According to HSE06, InZr2C in R3m, #160 has a density of states N(E) averaged over approximately EF ± 0.2 eV of 0.209 states/eV per atom and a mean Fermi velocity ⟨vF⟩ of 6.764 10⁵ m/s.